First-principles data

Ge6SSe3Te2 [C2/m, No. 12], at 3 GPa by r2SCAN meta-GGA => d_max from Te to its first coordination shell 2.923 Å, ΔV/V_0 -5.038 %
TiMo2VTe8 [Pm], -1.2% biaxial strain in the (001) plane by PBE+D3(BJ) => d_max from Te to its first coordination shell 2.815 Å, lattice strain Δd/d_0 of the (001) planes 0.852 %
Ge4Se7Sn4Te [Pm, No. 6], +1% uniaxial strain along [100] by rVV10 => d_max from Te to its first coordination shell 3.484 Å, average strain perpendicular to the loading direction -0.331 %
Ge8S3Se2Te3 [C2/m, No. 12], at 4.5 GPa by r2SCAN meta-GGA => d_max from Te to its first coordination shell 2.895 Å, ΔV/V_0 -9.992 %
NbSe6Te2W3 [Pm, No. 6], -1.6% uniaxial strain along [010] by PBE+D3(BJ) => d_max from Te to its first coordination shell 2.768 Å, average strain perpendicular to the loading direction 0.259 %
Ge4S2SeTe [Pm, No. 6], +1% biaxial strain in the (001) plane by rev-vdW-DF2 => d_max from Te to its first coordination shell 3.328 Å, lattice strain Δd/d_0 of the (001) planes -0.188 %
MoTe8W3 [Pm, No. 6], at 0.5 GPa by PBE+D3(BJ) => d_max from Te to its first coordination shell 2.812 Å, ΔV/V_0 -1.044 %
Pt3Se5Te [Cm, No. 8], +0.8% biaxial strain in the (010) plane by PBE+D3(BJ) => d_max from Te to its first coordination shell 2.660 Å, lattice strain Δd/d_0 of the (010) planes -0.447 %
Bi2Ge2Te5 [Cm, No. 8], -2% biaxial strain in the (010) plane by DFT (PBEsol) => d_max from Te to its first coordination shell 3.173 Å, lattice strain Δd/d_0 of the (010) planes 0.153 %
SSe2Te2Zn5 [Imm2, No. 44], -0.8% uniaxial strain along [100] by r2SCAN meta-GGA => d_max from Te to its first coordination shell 2.604 Å, average strain perpendicular to the loading direction 0.225 %
Pt2S2SeTe [Cm, No. 8], -1% uniaxial strain along [100] by DFT-LDA => d_max from Te to its first coordination shell 2.639 Å, average strain perpendicular to the loading direction 0.222 %
Te2V2O9 [Fdd2] by DFT (PBEsol) => d_max from Te to its first coordination shell 1.940 Å